DFT results

compound, space group, system, functional, remark, result
CaLa4Te5, "I4/mmm, #139", "neutral lanthanum vacancy defect (Vac(La)) (site 1 of 2), simulation box of 50 atoms", MS-PBEl, -, electronic DOS in a window of about ±0.4 eV centered on the Fermi energy 0.507 states/eV per atom
TaMo3S7Se, "P3m1, #156", "phosphorus atom occupying a selenium lattice site (P(Se)), site fraction 1/4", r2SCAN+D3(BJ)+SOC, -, electronic DOS in a window of about ±0.4 eV centered on the Fermi energy 0.266 states/eV per atom
HfNbSn2S8, "P3m1, #156", "bromine atom occupying a sulfur lattice site (Br(S)) (site 7 of 8), site fraction 1/24", r2SCAN, doubtful: it includes the strain energy of another functional's geometry, ΔE_sub 0.3 eV
Sc7SnGeTe2, Cm, -, r2SCAN, -, average volume per atom 23 Å3/atom